DFT results

* α-cristobalite SiO2(101) with 4.9 single silanols per nm², Mn atom (in C3MnO3; bonded to 3 C, and to 2 O of the surface) of the adsorbed product of the step O-H* + Mn(MeCp)(CO)3 → O-Mn(CO)3* + MeCpH, coverage 0.61 per nm²: r2SCAN+rVV10 (remark: the product may have lower forms) shortest bond length Mn-C 1.75 Å, longest bond length Mn-C 1.77 Å, shortest bond length Mn-O (to the surface) 1.82 Å, longest bond length Mn-O (to the surface) 2.35 Å, height above the adsorbate-free surface's top heavy atom 1.0 Å